Calculated properties

Within r²SCAN, MgAg4Ga (space group #123) is found to have a states at the Fermi level of 0.24 per eV per atom.
Within r2SCAN+rVV10, C3HClS3 (space group P21/c) is found to have an elastic constant (C44) of 5.6 GPa, an elastic constant (C55) of 3.0 GPa, an elastic constant (C66) of 8.7 GPa, an elastic constant (C15) of -0.2 GPa, an elastic constant (C25) of 1.5 GPa and an elastic constant (C35) of 2.2 GPa.
Within r²SCAN, Pt2AuZn (space group R-3m) is found to have a mean Bader basin volume (Pt) of 17.2 Å³, a mean Bader basin volume (Au) of 16.8 Å³ and a mean Bader basin volume (Zn) of 10.4 Å³.
RbNbO3 (space group P4mm) was studied in r2SCAN shifted to the HSE06 gap, where its refractive index at long wavelengths equals 1.96, its electronic permittivity equals 3.85, its refractive index at 589 nm equals 2.02, its birefringence at long wavelengths equals 0.072, its birefringence at 589 nm equals 0.101 and its Abbe number equals 24.
Within r2SCAN+U, UPuO5 (space group #15) is found to have a sizes of spin moments (with spin-orbit coupling, Pu) of 3.28 μB.
Within r²SCAN, In3Al (space group #123) is found to have a unscreened plasma energy of free electrons of 10.01 eV, a lowest plasmon of 11.64 eV, a plasmonic quality −ε1/ε2 at 633 nm of 3.5, a sunlight absorbed by an opaque piece of 8 %, a daylight through a 10 nm film of 13 % and a width of hyperbolic range of 0.00 eV.
LaCu11Al (space group C2/m) was studied in r²SCAN, where its mean Bader basin volume (La) equals 19.9 Å³, its mean Bader basin volume (Cu) equals 13.6 Å³ and its mean Bader basin volume (Al) equals 7.4 Å³.
Within r2SCAN+rVV10, MgIn2Bi (space group P4/mmm) is found to have a wavelength (dip in reflectance) of 540 nm and a reflectance (dip in reflectance) of 70 %.
Sr2Rh9B6 (space group #191) was studied in r²SCAN, where its field gradient Vzz (Sr) equals 10.5 ×10²¹ V/m², its field gradient's asymmetry (Sr) equals 0.00, its quadrupole coupling size (Sr) equals 77.1 MHz and its highest NQR line (Sr) equals 12.8 MHz.
Within r²SCAN, TaFe6P4 (space group #187) is found to have a mean Bader charge (Ta) of 1.50 e, a mean Bader charge (Fe) of 0.33 e and a mean Bader charge (P) of -0.88 e.
CoTi(PO4)2 (space group #1) was studied in r2SCAN+U, where its computed band gap equals 1.66 eV.
Within r²SCAN, Cs2RbGdF6 (space group #225) is found to have an energy above hull of 17 meV/atom, a cohesive energy of 4.65 eV/atom and a density of 4.48 g/cm³.